Calculated properties

baddeleyite-type hafnia, interstitial W (Wᵢ), charge -3, spin 1/2, about C1 symmetry, nucleus: O with 3 Hf at 2.05 to 2.09 Å, 3.0 Å from the atom with the most spin by PBEsol on HSE06 geometries (remark: this charge is never the stable one) → isotropic ¹⁷O hyperfine constant A_iso -32.3 MHz, ¹⁷O dipolar hyperfine coupling T (A∥ = a_iso + 2T) -7.32 MHz, electric quadrupole interaction constant eQV_zz/h of O-17 0.71 MHz, net unpaired spin inside the atomic Voronoi polyhedron 0.080 electrons
α-quartz silicon dioxide (P3₂21), O-site P (PO), charge 0, spin 1/2, about C1 symmetry, nucleus: O with 2 Si at 1.61 Å, 3.13 Å from the atom with the most spin by HSE06 → isotropic ¹⁷O hyperfine constant A_iso -4.08 MHz, ¹⁷O dipolar hyperfine coupling T (A∥ = a_iso + 2T) -3.56 MHz, electric quadrupole interaction constant eQV_zz/h of O-17 -5.14 MHz, asymmetry parameter of the electric-field-gradient (EFG) tensor 0.26, net unpaired spin inside the atomic Voronoi polyhedron 0.023 electrons, s contribution to the site's PAW-sphere spin magnetisation 0.001 electrons
alpha-Al2O3 (R-3c), interstitial O next to interstitial O, charge +2, spin 1, about C1 symmetry, nucleus: O with 1 O at 1.31 Å and 1 Al at 1.80 Å, part of the defect, 2.67 Å from the atom with the most spin by r2SCAN on HSE06 geometries (remark: in a test radical the isotropic part was over 25% off the all-electron value) → isotropic ¹⁷O hyperfine constant A_iso -21.9 MHz, ¹⁷O dipolar hyperfine coupling T (A∥ = a_iso + 2T) -31.3 MHz
baddeleyite (zirconium dioxide), Zr-site As (AsZr), charge 0, spin 1/2, about C1 symmetry, nucleus: O with 3 Zr at 2.10 to 2.18 Å, 2.62 Å from the atom with the most spin by PBEsol on HSE06 geometries (remark: this charge is never the stable one) → isotropic ¹⁷O hyperfine constant A_iso -33.2 MHz, ¹⁷O dipolar hyperfine coupling T (A∥ = a_iso + 2T) -13.2 MHz, electric quadrupole interaction constant eQV_zz/h of O-17 -0.97 MHz, net unpaired spin inside the atomic Voronoi polyhedron 0.092 electrons